[MACE-MPA-0 (machine-learned potential)] FePtCo6 in P4/mmm: bulk elastic modulus = 189 GPa
[r2SCAN] TiPtTe₄ in P2/m, No. 10: net spin moment = 0.05 Bohr magnetons per atom